Simulation summary

HgZnBiBr(11-20) surface in P3m1, no. 156, 9.4 Å film by GGA-PBEsol (remark: doubtful: it includes the strain energy of another functional's geometry) -> surface energy γ 0.17 J m⁻²
Janus SnSSe in P3m1, no. 156, nanosheet, 1 layer by PBE+D3(BJ) (remark: doubtful) -> conduction band minimum below the vacuum level 5.36 eV
RuRh2Co2 in I4/mmm, (110) surface, 7.5 Å film by GGA-PBEsol -> workfunction 5.02 eV
IrSbTe(100) surface in Pca21, no. 29, 6.4 Å film by GGA-PBEsol -> IP 4.88 eV
CrSiTe3, nanosheet by SevenNet-l3i5 (machine-learned potential) -> E_form -0.21 eV atom⁻¹
NbW2O8 in Amm2, no. 38 by GGA-PBEsol (remark: doubtful: it includes the strain energy of another functional's geometry) -> E_form -2.34 eV atom⁻¹
CuAl3 in R-3m, (010) surface, 8.4 Å film by GGA-PBEsol (remark: doubtful) -> electronic DOS in a window of about ±0.2 eV centered on the Fermi energy 0.352 states/eV per atom
CdZn2SSe2(010) surface in Cm, no. 8, 6.1 Å film by HSE06@PBE -> IP 6.45 eV
InSc3O6 in R3, no. 146 by DFT-LDA (remark: doubtful) -> orientationally averaged effective hole mass (harmonic average) 2.133 m0
γ-Y2Si2O7 by r²SCAN -> E_form -3.55 eV atom⁻¹
ordered SnS0.5Se0.5 in Pmc21, no. 26, nanosheet, 1 layer by rev-vdW-DF2 -> conduction band minimum below the vacuum level 3.43 eV
Na3LiAgCl3Br2(100) surface in Imm2, no. 44, 7.9 Å film by GGA-PBEsol -> IP 5.53 eV
ordered GeS0.5Se0.5 in Pmc21, no. 26 by rev-vdW-DF2 -> lattice parameter a 3.787 Å, b lattice parameter 4.352 Å, c 10.77 Å, calculated density 4.794 g/cm³, avg. NN distance r_NN 2.487 Å, average layer spacing d_avg 5.387 Å
W6Mo in C2/m, no. 12 by GGA-PBEsol -> lattice parameter a 18.09 Å, b lattice parameter 4.461 Å, c 2.727 Å, calculated density 18.19 g/cm³, avg. NN distance r_NN 2.725 Å, angle between the a and c axes of the conventional cell 95.72 degrees
PbSi2N4 in Pm, no. 6 by PET-MAD-S 1.6 (machine-learned potential) -> E_form -0.28 eV atom⁻¹
CoPtNi in P3m1, no. 156, Cu_Ni defect, 11.1% Cu by GGA-PBE -> electronic DOS in a window of about ±0.4 eV centered on the Fermi energy 1.139 states/eV per atom, spin polarisation of the electronic states near the Fermi level -66.76 %, total magnetization of the cell 23.9 Bohr magnetons, highest spin moment of any atom 1.823 Bohr magnetons
cubic Mg2Ge by PBE0 -> calculated largest energy gap near the Fermi level 1.182 eV, calculated HOMO-LUMO energy gap ΔE_HL 1.182 eV; vs experimental value: band gap = 0.57 eV
sapphire (Al2O3), (10-11)-oriented surface, 7.9 Å film by GGA-PBE -> avg. NN distance r_NN 1.782 Å, geometric slab thickness excluding atomic radii 7.802 Å, closest atom–atom distance 1.716 Å
Ni3Sn4(001) surface in C2/m, no. 12, 15.0 Å film by DFT-LDA (remark: doubtful: it includes the strain energy of another functional's geometry) -> surface energy γ 1.34 J m⁻²
ordered Mg0.5Zn0.5O in R-3m, no. 166, v_Zn^{0} defect, 28-atom cell, from the pure elements by PW91 -> formation energy 5.46 eV
ordered Al0.5In0.25Ga0.25Te0.375Se0.625 in Pm, no. 6 by MACE-MPA-0+D3(BJ) (machine-learned potential) -> cell volume per atom 28.0 A^3/atom
HfTaC2 in R-3m, (11-20) surface, 6.4 Å film by GGA-PBEsol -> surface energy γ 3.78 J m⁻²
Au5Sb in R32, Cd substituting for Sb, 1 in 4 by TPSS (remark: doubtful: it includes the strain energy of another functional's geometry) -> substitutional energy -0.87 eV
CuZnSTe in R3m, no. 160, Sb_Zn defect, 14.3% Sb by r²SCAN -> electronic DOS in a window of about ±0.4 eV centered on the Fermi energy 0.392 states/eV per atom